compound; space group; system; theory; result
ordered Mg2Sn0.5Si0.5O4; No. 216; -1.6% isotropic strain within the (001) plane; rigid-ion Morse (force field); "strain energy per atom 3.224 meV per atom; average of the two in-plane principal stresses (tension taken as positive) -3.055 GPa"
ordered Ge0.875Si0.125; No. 25; -3% isotropic strain within the (100) plane; GGA-PBEsol; "strain energy per atom 21.68 meV per atom; average of the two in-plane principal stresses (tension taken as positive) -5.072 GPa"
NbMoRu6; No. 123; +1% isotropic strain within the (001) plane; PET-OMat-S (machine-learned potential); "strain energy per atom 2.993 meV per atom; average of the two in-plane principal stresses (tension taken as positive) 3.278 GPa"
AuNiO2; No. 194; [1-100] axis strained uniaxially by +3%; MACE-MPA-0 (machine-learned potential); "strain energy per atom 3.279 meV per atom; uniaxial normal stress (compression negative) 3.049 GPa"
ordered Zn0.5Cd0.5S0.5Se0.5; No. 6; [010] axis strained uniaxially by -1%; Stillinger-Weber (force field); "strain energy per atom 0.691 meV per atom; uniaxial normal stress (compression negative) -0.937 GPa"
ordered In0.25Ga0.75N; No. 186; shear strain of +3.38% between the [1-100] and [0001] directions; GGA-PBEsol; "strain energy per atom 3.385 meV per atom; τ 2.612 GPa"
CSi2; No. 12; -1.6% isotropic strain within the (100) plane; MEAM (force field); "strain energy per atom 5.150 meV per atom; average of the two in-plane principal stresses (tension taken as positive) -3.349 GPa"
Cd6S5Se; No. 8; +3% isotropic strain within the (001) plane; RPBE; "strain energy per atom 9.496 meV per atom; average of the two in-plane principal stresses (tension taken as positive) 1.770 GPa"